Simulation summary

According to DFT-PBEsol, Co at the Fe position in C15 ZrFe2 [Fd-3m] (1 in 16) has an electronic density of states near the Fermi level (within about 0.4 eV) of 1.002 states/eV per atom, an electron spin polarization in an energy window around E_F of -19.62 %, a net spin magnetisation per cell of 22.86 μB and a largest local magnetic moment (spin contribution) of 1.725 μB.
At the r2SCAN+SOC level, a neutral Zr-on-Sn antisite in Zr3Sn [Fm-3m] (32-atom cell) shows an electronic density of states near the Fermi level (within about 0.4 eV) of 1.186 states/eV per atom.